According to r2SCAN ΔSCF on r2SCAN+rVV10 geometries, a Hf atom (in C6H17HfN3; bonded to 3 N, and to 2 N of the surface) of reacted Hf(NMe2)4 (split into C6H17HfN3 (on N and Si), H (on N) and C2H6N (on Si)) on bare (10$\bar{1}$0) β-Si$_{3}$N$_{4}$ (adsorption density 0.76 nm⁻²) (remark: not checked against measurements; other products may be lower; less sure for a transition metal in a compound) has a ΔBE_initial(Hf 4f7/2) vs. Hf bonded to 4 N in gaseous Hf(NMe2)4 of 2.97 eV.